* Ca3Ag2Zn7 (C2/m), neutral vacancy on the Ca sublattice (20-fold site), cell size N_atoms = 36: N12 average DOS within approximately ±0.4 eV of the Fermi level 0.461 states/eV per atom
* NbVO5 (C2): HSE06 calculated largest gap near EF 3.179 eV, calculated gap between the highest occupied and lowest unoccupied levels 3.179 eV
* IrPt2Ni3Al6 (P4mm): optB86b-vdW (remark: doubtful: a reported test of magnetic order or of stability may not show what is said of it) average DOS within approximately ±0.4 eV of the Fermi level 0.389 states/eV per atom
* W9Tl2Si16 (P1), far configuration: LAK (remark: doubtful: it includes the strain energy of another functional's geometry) E(pair) − E(isolated defects) -0.462 eV
* Ba2SiS4 (Ama2), Sb substituting for Si, 1 in 4: r²SCAN substitution energy 2.72 eV
* TiVWFe7Co2 (Cm): PET-OMat-S (machine-learned potential) polycrystalline shear modulus in the Voigt-Reuss-Hill approximation 52.74 GPa, VRH Young's modulus 137.1 GPa, largest normal-mode wavenumber at the simulation cell's Brillouin-zone center 325.0 1/cm, ΔE_mix vs. R3m TiVWCo9 and R3m TiVWFe9 2.701 meV/atom, Poisson's ratio from the Hill-averaged bulk and shear moduli 0.300, aggregate compressional wave velocity VP 4.382 km s⁻¹
* Ba5Sb4 (Cmce): HSE06 calculated minimum direct band gap 1.179 eV
* Sc3Au2Cu (P4/mmm), (110) surface plane, thickness t = 4.7 Å: HSE06 (remark: doubtful: it includes the strain energy of another functional's geometry) surface formation energy 1.24 J/m2